amorphous Ta39Al14N47 with one added Ti atom, relaxed from the largest voids, mean over sites by PBEsol on r²SCAN geometries (remark: not checked against measurements; a learned potential made the glass) → solution energy (against bulk Ti) -0.43 eV
RhSi in Pnma, Hf on Si's site, rich limits set by the pure elements or spontaneous vacancies, ignoring other compounds by PBEsol on r²SCAN geometries (remark: not checked against measurements) → solution energy (Rh-rich, Hf from bulk Hf) -0.22 eV, solution energy (Si-rich, Hf from bulk Hf) 1.55 eV